First-principles data

LAK on r²SCAN geometries predicts that 4H-SiC (P63mc) with a substitutional Mg concentration of 3.0×10²¹/cm³ (6.25% of Si lattice sites) (periodic array of neutral dopants, site beside 4 C (quasi-cubic), at the undoped r2SCAN lattice, site symmetry 3m, no spin-orbit coupling) (remark: not checked against measurements; another form is close in energy, and other methods may prefer it) has a calculated HOMO–LUMO gap of the doped supercell over the sampled k-points of 0.050 eV.
TASK on r²SCAN geometries predicts that cubic SrTiO3 (Pm-3m) doped with Ce on 3.7% of the Ti sites (6.2×10²⁰ cm⁻³) (periodic array of neutral dopants, at the undoped r2SCAN lattice, no spin-orbit coupling) (remark: not checked against measurements; forms that distort the whole host were lower) has a calculated HOMO–LUMO gap of the doped supercell over the sampled k-points of 2.753 eV.
TASK on r²SCAN geometries gives InAlP2 (P-4m2) with Si on 1.56% of the P sites (3.4×10²⁰ cm⁻³) (ordered alloy, periodic array of neutral dopants, at the undoped r2SCAN lattice, no spin-orbit coupling) (remark: not checked against measurements; other states lie between the host-like edges) a calculated HOMO–LUMO gap of the doped supercell over the sampled k-points of 0.154 eV.
TASK on r²SCAN geometries gives AlP (F-43m) at a substitutional C doping level of 7.6×10²⁰ cm⁻³ (Al-site dopant fraction x = 3.12%) (periodic array of neutral dopants, at the undoped r2SCAN lattice, no spin-orbit coupling) (remark: not checked against measurements; other states lie between the host-like edges) a calculated HOMO–LUMO gap of the doped supercell over the sampled k-points of 0.022 eV.